rev-vdW-DF2 predicts that the formation of Cl* and H* from HCl* on a γ-TiAl(110) slab terminated by its Al layer has a Cl-H distance in the transition state (breaking bond) of 1.45 Å, a magnitude of the transition state's imaginary frequency (rigid slab) of 173 cm-1, a net Bader charge on the adsorbate in the transition state of -0.35 e and a zero-point correction to the forward barrier of -0.06 eV.

rev-vdW-DF2 predicts that the reaction HCl* + O* → OH* + Cl* on Si-terminated hexagonal MoSi2(10-11) has a Cl-H distance in the transition state (breaking bond) of 1.70 Å, a H-O distance in the transition state (forming bond) of 1.12 Å, a magnitude of the transition state's imaginary frequency (rigid slab) of 96 cm-1, a net Bader charge on the adsorbate in the transition state of -1.57 e and a zero-point correction to the forward barrier of 0.01 eV.